First-principles data

B3 Ga1 P4 (P-43m)
functional: PBE+D3(BJ)
remark: doubtful: the gap is so narrow that the bands may be inverted
CBM effective mass: 0.23 m0